Calculated properties

With vdW-DF2, we obtain for a (112̄0)-oriented Co₃PtCu₃ surface (R3m, #160) (6.4 Å film) a calculated band gap of 0.00 eV.